Computed values

compound  space group  case  theory  remark  calculated VBM–CBM gap [eV]
TaV<sub>2</sub>Co<sub>5</sub>(100) slab  I4/mmm  7.2 Å thick film  DFT-HSE06  -  0.0
YSc<sub>2</sub>N<sub>3</sub>(100) slab  P4/nmm  9.8 Å thick film  DFT-HSE06  -  1.4
ordered In<sub>0.6</sub>Al<sub>0.4</sub>P<sub>0.8</sub>As<sub>0.2</sub>  C2  -  r²SCAN+D3(BJ)  -  1.8
CaYSeS  R3m  (11-20) surface, 7.9 Å film  r²SCAN+rVV10  -  0.0
InGa2P3  C2/m  (100) surface, 6.0 Å film  DFT-HSE06  -  1.2
Ca<sub>2</sub>Pd<sub>4</sub>InSn(10-10) slab  P-3m1  7.9 Å thick film  DFT-HSE06  -  0.0
TiVO<sub>4</sub>(010) slab  P2<sub>1</sub>/m  7.3 Å thick film  DFT-PBEsol  -  0.0
SnPtO<sub>4</sub>  Cmmm  -  AM05  -  0.0
Cs<sub>2</sub>TlMnCl<sub>6</sub>  Fm-3m  -  DFT-r2SCAN  -  0.0
Y<sub>3</sub>Sc<sub>2</sub>AlN<sub>6</sub>(010) slab  C2/m  14.7 Å thick film  DFT-r2SCAN  -  0.7
Ti<sub>8</sub>MnFe<sub>5</sub>Pd<sub>2</sub>  I4/mmm  -  DFT-r2SCAN  doubtful  0.0
Rh<sub>4</sub>CuNiAl<sub>6</sub>  C2/m  -  DFT-HSE06  -  0.0
Hf<sub>2</sub>Mo<sub>3</sub>Ge<sub>4</sub>(010) slab  P2<sub>1</sub>/c  10.2 Å thick film  DFT-PBEsol  -  0.0
BaCu<sub>2</sub>Sb<sub>2</sub>Se<sub>6</sub>(010) slab  P-1  20.4 Å thick film  DFT-HSE06  -  1.3
Zr<sub>3</sub>Mn<sub>2</sub>Zn  P4/mmm  -  WC  -  0.0
ordered Mg<sub>0.25</sub>Cd<sub>0.75</sub>Te  P-43m  -  DFT-HSE06  -  1.9
MgLaY  -  (100) film, about 8 Å thick, with Cd for the outermost Mg  DFT-HSE06  -  0.0
ScIr2Co  C2/m  -  DFT (LDA)  -  0.0
ordered K<sub>2.5</sub>Li<sub>0.5</sub>Sb(10-10) slab  R-3m  8.6 Å thick film  DFT-HSE06  -  0.0
ordered AlTeBr<sub>0.5</sub>I<sub>0.5</sub>  P1  -  evGW0@r²SCAN  -  3.7
Hf<sub>4</sub>AuC<sub>2</sub>P(11-20) slab  P-6m2  6.6 Å thick film  DFT-PBEsol  -  0.0
ScBiS<sub>2</sub>(010) slab  C2/c  9.1 Å thick film  r²SCAN+SOC  -  0.0
K<sub>2</sub>LaReN<sub>4</sub>(100) slab  I-4  6.1 Å thick film  r²SCAN+SOC  -  2.4
BaZrN<sub>2</sub>  -  slab model of the (100) surface, about 10 Å thick, with lead in place of the outermost barium  vdW-DF3-opt1  -  1.3
Pt8PdAl2  C2/m  (001) surface, 11.9 Å film  DFT-PBEsol  -  0.0
Ba<sub>2</sub>CN<sub>2</sub>Br<sub>2</sub>  C2/m  -  DFT-HSE06  -  4.9
In2ZrI6  R-3  sheet, 4 layers  r²SCAN+rVV10  -  1.5
Ti<sub>2</sub>ZnAl<sub>3</sub>(10-10) slab  P6<sub>3</sub>/mmc  4.4 Å thick film  r²SCAN+rVV10  -  0.0
AgBi<sub>2</sub>Se<sub>3</sub>Cl(010) slab  P2<sub>1</sub>/m  8.2 Å thick film  HISS  -  1.8
ordered Hf<sub>0.25</sub>Zr<sub>0.5</sub>Ti<sub>0.25</sub>S<sub>2</sub>  P2  ultrathin sheet, 1 layer thick  TPSS  -  0.9
Ti<sub>4</sub>In  -  slab model of the (010) surface, approximately 8 Å in thickness, {001}-oriented in the parent tetragonal frame, thallium in place of the outermost indium  HSE12  -  0.0
La2NSeF  C2/m  -  HISS  -  3.4